DFT results

## Mo(C2H4)I3_ads on molybdenum (110)
rev-vdW-DF2 results
remark: some starts fell apart, so it may be short-lived
shortest bond from adsorbate Mo to surface Mo: 2.48 Å
shortest bond from adsorbate C to surface Mo: 2.27 Å
shortest bond from adsorbate H to surface Mo: 2.03 Å
shortest bond from adsorbate I to surface Mo: 2.83 Å
Mo-C bond length within the adsorbate: 2.29 Å
C-C bond length within the adsorbate: 1.52 Å